{"formula": "a-GaZnO (Ga:Zn = 1:2)", "case": "O atom (neighbours Zn at 1.86 Å (which has 4 O), Zn at 1.88 Å (4 O), Zn at 1.91 Å (4 O)), pristine structure from quench run 5, 1 eV line broadening, absolute energy scale set by the measured peak of ZnO", "xc": "LAK with a full core hole on r²SCAN geometries", "remark": "such values missed their lab check; a learned potential made the glass", "energy position of peak 5 of 5 in the O K-edge X-ray absorption near-edge structure [eV]": 546.4}